formula  symmetry  case  theory  remark  ΔE vs. Pmn21 order [meV atom⁻¹]
Ga₃PAs₂  Imm2  -  DFT (PBEsol)  -  -1.249
Sn₂SSe  P2₁/c  -  rev-vdW-DF2  -  1.337
W2SSe3  P21/m  -  rev-vdW-DF2  -  -0.106
Ge2SSe  P21/m  -  rev-vdW-DF2  -  -0.219
W₂S₃Se  Pmc2₁  -  DFT-LDA  doubtful: it includes the strain energy of another functional's geometry  -0.341
InGaP₂  Aem2  -  DFT (PBE)  -  -3.444
lithium thiogallate (LiGaS₂)  P-4m2  -  DFT (PBEsol)  -  -75.44
copper thiophosphate (Cu₃PS₄)  P2₁  -  WC  doubtful: it includes the strain energy of another functional's geometry  121.5
MgZnO2  Pmc21  -  MACE-MPA-0+D3(BJ) (machine-learned potential)  -  -4.655
TiVO₄  I4₁md  -  SevenNet-0 (machine-learned potential)  -  3.883
MgZn3S4  Pm  Pm order with 33% unlike pairs  PBE+D3(BJ)  doubtful: it includes the strain energy of another functional's geometry  2.278
MgZn3O4  Pm  -  DFT (PBE)  -  -2.239
GaAlAs2  Cm  Cm order  PET-MAD-S 1.6 (machine-learned potential)  -  -0.177
InGaAs₂  Aem2  -  MACE-MPA-0 (machine-learned potential)  -  -2.374
MnFeP₂  Pmc2₁  -  AM05  doubtful: it includes the strain energy of another functional's geometry  2.087